{"compound": "Y4ZnAl3", "space_group": "#123", "method": "DFT-r2SCAN", "resistivity from phonons at 300 K (in the basal plane) [μΩ cm]": 22.38, "resistivity from phonons at 300 K (along c) [μΩ cm]": 25.73, "electron-phonon coupling constant λ": 0.228, "electrons' mean free path at 300 K [nm]": 9.710}